Computed values

## AlCpI2 adsorbed on Al/Cu-terminated η2-CuAl(001) (axes b < c < a)
rev-vdW-DF2 results
remark: an adsorbate's ring lies on the surface, and has nearly left its metal
closest Al(ads)–Cu(surf) contact: 2.37 Å
shortest Al-Al bond length at the adsorbate/surface interface: 3.03 Å
closest C(ads)–Al(surf) contact: 2.11 Å
closest I(ads)–Al(surf) contact: 2.86 Å
maximum C-C bond length within the adsorbate: 1.57 Å
d_Al–C of the adsorbed species: 1.98 Å